amorphous 4:2:3 indium-gallium-zinc oxide, nearest metal to an H on metal at an O vacancy holding one H (charge +1) / LAK ΔSCF on r2SCAN geometries (remark: not checked against measurements; a learned potential made the glass; without the cell's charged background, about 0.2 eV higher per unit of positive charge) / core-level In 3d binding-energy shift (relative to its element's mean in the defect-free film, mean over 7 sites where that is In): 0.15 eV / core-level In 3d binding-energy shift (relative to its element's mean in the defect-free film, lowest of 7 sites where that is In): -0.29 eV / core-level In 3d binding-energy shift (relative to its element's mean in the defect-free film, highest of 7 sites where that is In): 0.70 eV / core-level In 3d binding-energy shift (relative to its element's mean in the defect-free film, mean over the 4 sites where it's bonded to 4 O and 1 H): 0.27 eV / core-level In 3d binding-energy shift (relative to its element's mean in the defect-free film, mean over the 3 sites where it's bonded to 5 O and 1 H): -0.02 eV